{"compound": "Mg2Y3Lu", "space_group": "P4/mmm, #123", "method": "rMS-RPBEl", "mean density of states in a window of roughly ±0.2 eV centred on EF [states/eV per atom]": 1.310}
{"compound": "MgPt2Ga", "space_group": "P4/mmm, #123", "method": "hybrid DFT (HSE06)", "mean density of states in a window of roughly ±0.2 eV centred on EF [states/eV per atom]": 0.205, "shear modulus (VRH average) [GPa]": 74.85, "modulus of elasticity (Hill average) [GPa]": 195.7, "elastic tensor component C11 [GPa]": 248.6, "elastic tensor component C12 [GPa]": 139.1, "elastic tensor component C13 [GPa]": 126.5}
{"compound": "TiCu", "space_group": "P2_1/m, #11", "system": "constrained to the TiPt lattice", "method": "DFT (LDA)", "mean density of states in a window of roughly ±0.2 eV centred on EF [states/eV per atom]": 1.291, "⟨vF⟩ [10⁵ m/s]": 2.430, "near-EF spin polarization [%]": 1.75, "highest spin magnetic moment among all atomic sites [Bohr magnetons]": 0.106}
{"compound": "Sr2Au3Si", "space_group": "R-3m, #166", "method": "DFT (LDA)", "mean density of states in a window of roughly ±0.2 eV centred on EF [states/eV per atom]": 0.374}
{"compound": "Zr2SnC MAX phase", "method": "MS2", "mean density of states in a window of roughly ±0.2 eV centred on EF [states/eV per atom]": 0.390}
{"compound": "ScPtZn", "space_group": "Cmcm", "method": "r²SCAN+D3(BJ)+SOC", "mean density of states in a window of roughly ±0.2 eV centred on EF [states/eV per atom]": 0.447}
{"compound": "antiperovskite La3InO", "system": "under 0.5 GPa", "method": "r²SCAN+SOC", "mean density of states in a window of roughly ±0.2 eV centred on EF [states/eV per atom]": 0.583}
{"compound": "Pb2C", "space_group": "I-4m2, #119", "method": "MS-B86bl", "remark": "doubtful", "mean density of states in a window of roughly ±0.2 eV centred on EF [states/eV per atom]": 0.455}